{"formula": "B2 RhAl", "sg": "Pm-3m", "case": "+2% biaxial strain in the (110) plane, other dimensions held", "xc": "TPSS", "calculated bandgap energy [eV]": 0.00}
{"formula": "InAs", "sg": "P-6m2, no. 187", "xc": "DFT-HSE06", "calculated bandgap energy [eV]": 0.00, "experimental value": "InAs (zinc blende, F-43m): band gap = 0.36 eV"}
{"formula": "Ca2MnS3", "sg": "C2/m", "xc": "DFT-HSE06", "calculated bandgap energy [eV]": 2.78}
{"formula": "NaLaIn2I6", "sg": "R3, no. 146", "case": "under uniaxial strain of -4.5% in the [0001] direction, other dimensions fixed", "xc": "DFT-HSE06", "calculated bandgap energy [eV]": 3.40}
{"formula": "Zr2Sn", "sg": "P4/nmm, no. 129", "xc": "TM", "calculated bandgap energy [eV]": 0.00}
{"formula": "SiSeS", "sg": "P-4m2, no. 115", "case": "using the GeSeS cell parameters", "xc": "rev-vdW-DF2", "calculated bandgap energy [eV]": 0.37}
{"formula": "BaCaNH", "sg": "P63mc, no. 186", "case": "under uniaxial strain of -1.2% in the [0001] direction", "xc": "Hartree-Fock", "calculated bandgap energy [eV]": 8.79}
{"formula": "Sr3Zn6Sn3PbGe2", "sg": "Fmm2, no. 42", "case": "using the Sr3Zn6Ga3PbGe2 cell parameters", "xc": "DFT (LDA)", "calculated bandgap energy [eV]": 0.00}
{"formula": "C5N4", "sg": "R3c", "xc": "PBEsol+D3(BJ)", "calculated bandgap energy [eV]": 5.97}
{"formula": "LaAlO", "sg": "P4/nmm, no. 129", "case": "ε_biax = +1% in the (001) plane", "xc": "DFT-HSE06", "calculated bandgap energy [eV]": 0.00}
{"formula": "cubic ScPb2TaO6", "case": "at a pressure of 3 GPa", "xc": "DFT-r2SCAN", "calculated bandgap energy [eV]": 3.08}
{"formula": "GaIn5As3Sb3", "sg": "Pmm2", "case": "+3.6% uniaxial strain along [100]", "xc": "DFT-HSE06", "calculated bandgap energy [eV]": 0.18}
{"formula": "HfTi3O8", "sg": "Cm", "xc": "GW (G0W0@PBE)", "calculated bandgap energy [eV]": 3.81}
{"formula": "MgMnRhPt", "sg": "F-43m, no. 216", "xc": "PBEsol+DMFT", "calculated bandgap energy [eV]": 0.00}
{"formula": "La2Ni17", "sg": "R-3m, no. 166", "case": "using the La2Fe17 cell parameters", "xc": "HSE12s", "calculated bandgap energy [eV]": 0.00}
{"formula": "CaTl2I4", "sg": "C2/m, no. 12", "xc": "evGW0@r2SCAN", "calculated bandgap energy [eV]": 4.59}
{"formula": "Hf2TiSiO8", "sg": "P2/m", "xc": "DD-RSH-CAM", "calculated bandgap energy [eV]": 4.96}
{"formula": "Hf2N2Se", "sg": "P63/mmc", "case": "+1.6% biaxial strain in the (0001) plane", "xc": "DFT-HSE06", "calculated bandgap energy [eV]": 1.46}
{"formula": "Sc6Bi2SbTe3", "sg": "C2/m", "xc": "HSE03", "calculated bandgap energy [eV]": 0.00}
{"formula": "SbSBr", "sg": "P3m1, no. 156", "xc": "HSE06+D3", "calculated bandgap energy [eV]": 1.85, "experimental value": "SbSBr (Pnma): optical gap = 2.2 eV (approximate, light absorption)"}
{"formula": "CaC4O4", "sg": "I41/amd", "case": "+0.8% uniaxial strain along [100]", "xc": "DFT-PBEsol", "calculated bandgap energy [eV]": 3.72}
{"formula": "chalcopyrite AgAlS2", "case": "at a pressure of 1 GPa", "xc": "TPSS", "calculated bandgap energy [eV]": 2.17, "experimental value": "AgAlS2 (chalcopyrite, I-42d) at ambient pressure: band gap = 3.13 eV"}
{"formula": "Ca2Al2Te5", "sg": "P-3m1, no. 164", "case": "ε_biax = -1.6% in the (0001) plane", "xc": "MS-PBEl", "calculated bandgap energy [eV]": 0.92}
{"formula": "CaZnTeSO8", "sg": "P3m1, no. 156", "xc": "DD-r2SCANH", "calculated bandgap energy [eV]": 6.02}